| Formula | Space group | Theory | Formation energy [eV per atom] |
|---|---|---|---|
| GaAlP2 | R3m | HSE06+D3 | -0.59 |
| Na3VO3S | R3c | r²SCAN | -2.10 |